Simulation summary

1. ScPS (space group No. 129): DFT (r2SCAN) cell volume per atom 16.6 Å³ per atom